Within r2SCAN, Mn substituting for Ge in Zr3GeO8 (I-42m) (1 in 4) is found to have an a of 5.020 Å, a c-axis lattice parameter of 10.48 Å, an average of the 4 shortest interatomic distances from the doping site of 1.813 Å and a volume change per atom of 0.039 %.
Within r2SCAN, a neutral Cr-on-Co antisite defect in CoCr3Nb2 (R-3m) (supercell of 24 atoms) is found to have an electronic DOS in a window of about ±0.4 eV centered on the Fermi energy of 1.210 states/eV per atom.
A substitutional Br impurity at the S site in UOS (P4/nmm) (sublattice concentration 1/8) was studied in optPBE-vdW (remark: doubtful), where its electronic DOS in a window of about ±0.4 eV centered on the Fermi energy equals 1.643 states/eV per atom and its spin polarisation in the vicinity of the Fermi level equals 92.73 %.
A (11-20)-oriented surface of PtCaP (P-6m2) (16.1-Å-thick slab) was studied in r2SCAN, where its electronic DOS in a window of about ±0.2 eV centered on the Fermi energy equals 0.479 states/eV per atom.
Within PET-OMat-S (machine-learned potential), Hg4CdMg3Se8 (C2) (remark: doubtful: it relaxed to a cell whose proportions differ from the given one's by over 8%) is found to have an elastic Debye temperature θD of 124.7 K.
Within LDA, a neutral N vacancy defect (site 6 of 7) in Al5Ga3N7As (Cm) (supercell of 32 atoms) is found to have an electronic DOS in a window of about ±0.4 eV centered on the Fermi energy of 0.094 states/eV per atom.
A (010)-oriented surface of AlGaAsSb (Cm) (10.6-Å-thick slab) was studied in HSE06 (remark: doubtful: it includes the strain energy of another functional's geometry), where its specific surface energy equals 0.39 J/m².
Within PBEsol, NiRuLaAs2 (P4/nmm) is found to have a lowest zone-centre optic mode frequency (negative when imaginary) of 90.12 cm⁻¹.
LiZrCu4 (F-43m) was studied in MS0, where its electronic DOS in a window of about ±0.4 eV centered on the Fermi energy equals 0.509 states/eV per atom.
A (100) film of Ba2Ag (about 12 Å thick, with Zn for the outermost Ag) was studied in AM05, where its electronic DOS in a window of about ±0.2 eV centered on the Fermi energy equals 1.016 states/eV per atom.
Within PET-MAD-S 1.6 (machine-learned potential), RhIr5Ti2 (I4/mmm) is found to have a B0 of 254 GPa.
The (001) surface of Sc2W2C3 (C2/m) (10.3 Å film) was studied in PBEsol, where its specific surface energy equals 2.43 J/m².
Within PET-OMat-S (machine-learned potential), a substitutional Cl impurity at the S site (site 2 of 3) in Mn2TiS6 (P-3m1) (sublattice concentration 1/24) (remark: doubtful: it includes the strain energy of another functional's geometry) is found to have a substitutional energy of -0.67 eV.
Within LDA, a neutral Si vacancy (next to 2 Ge and 2 Si) in Si3Ge2Sn (I-4m2) (30-atom cell, from the pure elements) (remark: doubtful: a label or description may not fit the structure that was computed) is found to have a defect formation enthalpy ΔHf of 1.12 eV.
Br substituting for S in Sc3CrS6 (R-3) (4.17% Br) was studied in r2SCAN, where its M_tot per cell equals 13 μB and its maximum spin magnetic moment on a single atom equals 3.228 μB.
The (100) surface of Ni3B (I-4) (8.3 Å film) was studied in PBEsol, where its electronic DOS in a window of about ±0.2 eV centered on the Fermi energy equals 0.879 states/eV per atom.